{"formula": "rhombohedral barium tungsten oxide Ba3WO6", "sg": "R-3", "case": "(0001) biaxial strain, ε = +1.6%", "xc": "r2SCAN", "effective mass of electrons [m_0]": 1.03}
{"formula": "monoclinic AlGa2PAs2", "sg": "C2", "case": "(001) biaxial strain, ε = +1.5%", "xc": "PBEsol", "effective mass of electrons [m_0]": 0.08}
{"formula": "monoclinic SnSi2O6", "sg": "C2", "case": "(001) biaxial strain, ε = -1.6%", "xc": "PBE", "effective mass of electrons [m_0]": 0.56}
{"formula": "chalcopyrite MgSiP2", "sg": "I-42d", "xc": "PBE", "effective mass of electrons [m_0]": 0.36}
{"formula": "rhombohedral yttrium scandium indium nitride YSc2In2N5", "sg": "R-3m", "case": "-1% axial strain in the [1-100] direction", "xc": "PBEsol", "remark": "doubtful", "effective mass of electrons [m_0]": 0.56}
{"formula": "tetragonal PbO", "xc": "r2SCAN+rVV10", "effective mass of electrons [m_0]": 0.32}
{"formula": "cubic magnesium zinc scandium oxide MgZnSc4O8", "sg": "F-43m", "case": "+2.4% axial strain in the [001] direction", "xc": "GLLB-SC", "effective mass of electrons [m_0]": 0.56}
{"formula": "ScNbO4", "sg": "P-4m2", "case": "on the lattice of YNbO4", "xc": "PBEsol", "remark": "doubtful", "effective mass of electrons [m_0]": 0.61}
{"formula": "InGa2AlO6", "sg": "R3", "xc": "LDA", "effective mass of electrons [m_0]": 0.26}
{"formula": "Ga3AlP4", "sg": "Amm2", "case": "at 3 GPa", "xc": "PBE+D3", "effective mass of electrons [m_0]": 0.35}
{"formula": "monoclinic yttrium indium nitride Y3In4N7", "sg": "C2/m", "case": "same cell size and shape as Y3Sc4N7", "xc": "mBJ", "effective mass of electrons [m_0]": 0.25}
{"formula": "monoclinic silver chromium oxide AgCrO2", "sg": "P2/m", "xc": "PBEsol", "effective mass of electrons [m_0]": 0.92}
{"formula": "trigonal Sc2Ge2Te5", "sg": "P-3m1", "xc": "GLLB-SC", "effective mass of electrons [m_0]": 0.49}
{"formula": "pyrite-type RuS2", "sg": "Pa-3", "case": "-4.5% axial strain in the [111] direction", "xc": "PBE", "effective mass of electrons [m_0]": 0.36}
{"formula": "h-BN", "case": "(0001) biaxial strain, ε = -1%", "xc": "r2SCAN", "effective mass of electrons [m_0]": 0.55}
{"formula": "orthorhombic Zn3Hg2S4Se", "sg": "Imm2", "case": "+4.5% shear deformation between [100] and [010]", "xc": "PBE", "effective mass of electrons [m_0]": 0.06}
{"formula": "rhombohedral Ge3Si11", "sg": "R3m", "case": "-0.5% axial strain in the [0001] direction", "xc": "PBEsol", "remark": "doubtful: the gap is so narrow that the bands may be inverted", "effective mass of electrons [m_0]": 0.28}
{"formula": "LiNbO2", "sg": "P63/mmc", "case": "-2.4% uniaxial strain along [0001]", "xc": "PBE", "effective mass of electrons [m_0]": 1.62}
{"formula": "hexagonal MoSSe", "sg": "P-6m2", "case": "(0001) biaxial strain, ε = -2.25%", "xc": "LDA", "effective mass of electrons [m_0]": 0.44}
{"formula": "Zr3HfO8", "sg": "P-43m", "xc": "PBE", "effective mass of electrons [m_0]": 1.21}
{"formula": "barium monoferrite (BaFe2S4)", "sg": "I4/m", "xc": "PBE", "effective mass of electrons [m_0]": 4.44}
{"formula": "NaAg4Br5", "sg": "C2/m", "case": "+2.4% biaxial strain in the (001) plane, other dimensions held", "xc": "PBE", "effective mass of electrons [m_0]": 0.23}
{"formula": "orthorhombic ordered Mg0.25Zn0.75O", "sg": "Pmm2", "xc": "LAK", "effective mass of electrons [m_0]": 0.26}
{"formula": "monoclinic tantalum niobium oxide TaNbO5", "sg": "Pm", "case": "uniaxially strained by +2% along [001], zero transverse strain", "xc": "PBEsol", "remark": "doubtful", "effective mass of electrons [m_0]": 0.54}